DFT results

[ωB97X-D3(BJ)] gaseous ZrCl(OEt)⁻, doublet, anion of: chloro(ethoxo)zirconium: Zr-Cl distance = 2.455 Å, Zr-O distance = 1.951 Å, Cl-Zr-O angle = 179 degrees